DFT results

- MnPdNi<sub>2</sub> (P4/mmm): PBEsol+DMFT maximum dynamically screened moment of a d shell in the paramagnetic state 3.661 μB, maximum instantaneous local moment of a d shell 3.796 μB
- CrIr<sub>2</sub>Rh (I-4m2), neutral Ir vacancy (V<sub>Ir</sub>) (site 1 of 2), 32-atom simulation cell: PBEsol+DMFT maximum dynamically screened moment of a d shell in the paramagnetic state 1.940 μB, maximum instantaneous local moment of a d shell 2.755 μB
- monoclinic wolframite ScNbO<sub>4</sub>: PBEsol+DMFT maximum dynamically screened moment of a d shell in the paramagnetic state 0.068 μB, maximum instantaneous local moment of a d shell 1.353 μB
- Sn<sub>2</sub>MnTe<sub>4</sub> (C2/m): PBEsol+DMFT maximum dynamically screened moment of a d shell in the paramagnetic state 3.692 μB, maximum instantaneous local moment of a d shell 3.821 μB